First-principles data

According to ωB97M-V//ωB97X-D3(BJ), the vapor-phase elimination of atomic H from Ti(O)H to give TiO (remark: not checked against measurements) has a bond dissociation energy at 0 K of 2.66 eV.
According to B2GP-PLYP-D3(BJ)//ωB97X-D3(BJ), the gas-phase dissociation InMe2(iBu) → InMe(iBu) + CH3 (remark: not checked against measurements) has a bond dissociation energy at 0 K of 2.64 eV.
At the PBE0-D3(BJ)//ωB97X-D3(BJ) level, the gas-phase dissociation MoCpMe → MoMe + Cp (remark: not checked against measurements) shows a bond dissociation energy at 0 K of 3.14 eV.
At the CCSD(T)//ωB97X-D3(BJ) level, the gas-phase dissociation SiF2(NEt2) → SiF(NEt2) + F (remark: not checked against measurements) shows a bond dissociation energy at 0 K of 4.47 eV.
At the CCSD(T)//ωB97X-D3(BJ) level, the removal of SH from gaseous SiCl(SH) to leave SiCl (remark: not checked against measurements) shows a bond dissociation energy at 0 K of 3.62 eV.
According to PBE0-D3(BJ)//ωB97X-D3(BJ), the gas-phase dissociation SnMeI3 → SnI3 + CH3 (remark: not checked against measurements) has a bond dissociation energy at 0 K of 2.51 eV.
At the CCSD(T)//ωB97X-D3(BJ) level, the gas-phase dissociation MeOH → CH3 + OH (parent molecule: methanol) (remark: not checked against measurements) shows a bond dissociation energy at 0 K of 3.86 eV.
According to B2GP-PLYP-D3(BJ)//ωB97X-D3(BJ), the vapor-phase elimination of atomic O from HCHO to give CH2 (remark: not checked against measurements) has a bond dissociation energy at 0 K of 7.55 eV.